Task: estimate the LDA result for monoclinic MnGaSe₂I [#10] (on the lattice of MnGaSe2Br).
Answer: density of states within about 0.2 eV of the Fermi energy 0.512 states/eV per atom, electron spin polarization in an energy window around EF -23.71 % and maximum spin magnetic moment on a single atom 3.637 Bohr magnetons

Task: estimate the PBE result for trigonal VWC [#156] (on the lattice of TaWC).
Answer: density of states within about 0.2 eV of the Fermi energy 0.519 states/eV per atom and mean magnitude of the group velocity on the Fermi surface 4.262 10⁵ m/s

Q: What does PBEsol give for monoclinic Ta₃Te₄ [#12]?
A: The density of states within about 0.2 eV of the Fermi energy is 0.508 states/eV per atom.

Task: estimate the MS2 result for Ti [P6/mmm].
Answer: density of states within about 0.2 eV of the Fermi energy 0.753 states/eV per atom and mean magnitude of the group velocity on the Fermi surface 2.178 10⁵ m/s

Q: What does AM05 give for cubic LaPb₃ [#221] (remark: doubtful)?
A: The density of states within about 0.2 eV of the Fermi energy is 0.673 states/eV per atom and the mean magnitude of the group velocity on the Fermi surface is 5.171 10⁵ m/s.

Task: estimate the r²SCAN+rVV10 result for L12 ScPd3 [Pm-3m].
Answer: density of states within about 0.2 eV of the Fermi energy 0.584 states/eV per atom, mean magnitude of the group velocity on the Fermi surface 4.066 10⁵ m/s, polycrystalline shear modulus in the Voigt-Reuss-Hill approximation 68.54 GPa, E_VRH 180.9 GPa, elastic stiffness c11 224.8 GPa and elastic stiffness c12 138.6 GPa

Q: What does PBE give for SrTi2ZrO6 [P4/mmm] (at 12 GPa)?
A: The density of states within about 0.2 eV of the Fermi energy is 0.477 states/eV per atom.

Q: What does PBE give for hexagonal WN [#187] (on the lattice of TaN)?
A: The density of states within about 0.2 eV of the Fermi energy is 0.546 states/eV per atom, the mean magnitude of the group velocity on the Fermi surface is 6.603 10⁵ m/s, the polycrystalline shear modulus in the Voigt-Reuss-Hill approximation is 126.9 GPa, the E_VRH is 332.5 GPa, the elastic stiffness c11 is 503.3 GPa and the elastic stiffness c12 is 130.1 GPa.
Experiment gives unstrained WN (phase not stated) a Young's modulus of 390 GPa (single crystal).

Q: What does optB86b-vdW give for trigonal Ca₂HfSnTe₆ [#164] (at 3 GPa)?
A: The density of states within about 0.2 eV of the Fermi energy is 0.521 states/eV per atom.

Task: estimate the PBE result for rhombohedral PtCo₃SiS₂ [#166] (at 20 GPa).
Answer: density of states within about 0.2 eV of the Fermi energy 0.822 states/eV per atom, electron spin polarization in an energy window around EF 12.04 % and maximum spin magnetic moment on a single atom 0.497 Bohr magnetons

Q: What does LDA give for orthorhombic CaSbBr [#69]?
A: The density of states within about 0.2 eV of the Fermi energy is 0.210 states/eV per atom.

Task: estimate the r2SCAN result for monoclinic PtNi₃SiGe₃ [#6] (on the lattice of CoNi3SiGe3).
Answer: density of states within about 0.2 eV of the Fermi energy 0.294 states/eV per atom

Task: estimate the r²SCAN+D3(BJ) result for trigonal NbHfS₃Te [#156] (at 0.5 GPa).
Answer: density of states within about 0.2 eV of the Fermi energy 0.543 states/eV per atom

Q: What does PBEsol give for orthorhombic Cd₄S₂SeTe [#47]?
A: The density of states within about 0.2 eV of the Fermi energy is 0.168 states/eV per atom.

Q: What does PBE give for tetragonal FePtNi₆ [#123] (+3% uniaxial strain along [110])?
A: The density of states within about 0.2 eV of the Fermi energy is 1.265 states/eV per atom, the electron spin polarization in an energy window around EF is -66.72 %, the maximum spin magnetic moment on a single atom is 2.882 Bohr magnetons, the energy difference ΔE with respect to the unstrained lattice is 7.293 meV/atom and the applied uniaxial stress (σ > 0 for tension) is 6.232 GPa.

Task: estimate the PBE result for a two-dimensional crystal of FeI₂.
Answer: density of states within about 0.2 eV of the Fermi energy 1.100 states/eV per atom, electron spin polarization in an energy window around EF -99.95 % and maximum spin magnetic moment on a single atom 3.451 Bohr magnetons

Task: estimate the WC result for hexagonal Mn₃Ni₃AsP₂ [#174].
Answer: density of states within about 0.2 eV of the Fermi energy 0.648 states/eV per atom, electron spin polarization in an energy window around EF -55.10 % and maximum spin magnetic moment on a single atom 2.352 Bohr magnetons

Q: What does PBEsol give for tetragonal TiNb₃Ru₄ [#123]?
A: The density of states within about 0.2 eV of the Fermi energy is 1.130 states/eV per atom.

Task: estimate the PBE+D3 result for monoclinic Ag₃Cu₃Sn₂ [#6] (+2% biaxial strain in the (001) plane).
Answer: density of states within about 0.2 eV of the Fermi energy 0.269 states/eV per atom

Q: What does PBE give for orthorhombic NiB [#62]?
A: The density of states within about 0.2 eV of the Fermi energy is 0.395 states/eV per atom.

Q: What does PBE give for rhombohedral ordered Sn₀.₅Ge₀.₂₅Si₀.₂₅ [#160]?
A: The density of states within about 0.2 eV of the Fermi energy is 0.193 states/eV per atom and the mean magnitude of the group velocity on the Fermi surface is 5.012 10⁵ m/s.

Q: What does LAK give for hexagonal Ru₉Rh [#187]?
A: The density of states within about 0.2 eV of the Fermi energy is 0.830 states/eV per atom.

Task: estimate the LDA result for B2 MnPt [#221] (remark: not the ground state; doubtful).
Answer: density of states within about 0.2 eV of the Fermi energy 0.761 states/eV per atom

Q: What does PBEsol give for Ti₅Al₂C₃ MAX phase (+1% uniaxial strain along [0001])?
A: The density of states within about 0.2 eV of the Fermi energy is 0.320 states/eV per atom.